Computed values

| Crystal | Symmetry | Case | experiment | Method | Theoretical minimum direct band gap [eV] |
|---|---|---|---|---|---|
| spinel zinc gallium oxide | Fd$\bar{3}$m | -0.8% uniaxial strain along [001] | - | r²SCAN | 3.371 |
| tetragonal zirconium oxide | - | - | ZrO2 (tetragonal, P42/nmc): smallest direct gap = 5.87 eV (film, nanostructure, 5 nm layers in Al2O3 nanolaminate, Al2O3 absorption subtracted, optical transmission and reflection) | rSCAN | 4.692 |
| Ca$_2$PbO$_3$ | P$\bar{3}$m1 | - | - | LC-ωPBE | 7.806 |
| Ge$_3$STe$_2$ | Cm | - | - | LDA | 0.733 |